Formula & Case & Theory & Remark & Zn 2p XPS binding energy shift vs. the mean over Zn atoms in the defect-free film [eV] \\
\hline
InGaZnO₄ in a low-density amorphous state at 4.75 g/cm³ & Zn atom (with a share of the trapped electrons; neighbours O at 1.97, 2.06 and 2.10 Å; nearest metal Ga at 2.45 Å; 2.72 Å from the defect) at interstitial H (charge -1; as a hydroxyl; nearest metals Zn at 2.6 Å, Zn at 2.7 Å, In at 3.0 Å, Ga at 3.5 Å and In at 3.8 Å) & r²SCAN ΔSCF & not checked against measurements; a learned potential made the glass; the structure isn't a minimum in HSE06; metals trap two of the electrons, and in HSE06 such forms are almost never as stable as charge +1; includes a lasting rearrangement of the glass; without the cell's charged background, about 0.2 eV higher per unit of positive charge & -0.04 \\
amorphous ternary oxide containing indium and zinc in a mole ratio of 1 to 3 & Zn atom (neighbours O at 1.89, 1.93, 1.96 and 2.06 Å; nearest metal Zn at 2.68 Å; 2.51 Å from the defect) at interstitial H (charge +1; as a hydroxyl; nearest metals Zn at 2.3 Å, Zn at 2.5 Å, Zn at 2.5 Å, Zn at 2.5 Å and In at 2.6 Å) & LAK ΔSCF on r²SCAN geometries & not checked against measurements; a learned potential made the glass; without the cell's charged background, about 0.2 eV higher per unit of positive charge & 0.28 \\
amorphous ternary oxide containing gallium and zinc in a mole ratio of 1 to 5 & Zn atom (with a share of the trapped electrons; neighbours O at 1.99, 2.00 and 2.19 Å; nearest metal Ga at 2.44 Å; 1.75 Å from the defect) at an O vacancy (charge 0; the missing O was bonded to 1 Ga and 3 Zn; nearest metals Ga at 1.6 Å, Zn at 1.7 Å, Zn at 2.6 Å, Zn at 2.8 Å and Ga at 3.2 Å) & HSE06 ΔSCF on r²SCAN geometries & not checked against measurements; a learned potential made the glass & 0.04 \\
amorphous ternary oxide containing indium and zinc in a mole ratio of 1 to 5 & Zn atom (neighbours O at 1.92, 1.95, 1.97 and 2.13 Å; nearest metal Zn at 2.94 Å; 2.45 Å from the defect) at interstitial H (charge +1; as a hydroxyl; nearest metals Zn at 2.4 Å, Zn at 2.4 Å, Zn at 2.5 Å, Zn at 2.8 Å and Zn at 2.8 Å) & LAK ΔSCF on r²SCAN geometries & not checked against measurements; a learned potential made the glass; without the cell's charged background, about 0.2 eV higher per unit of positive charge & -0.13 \\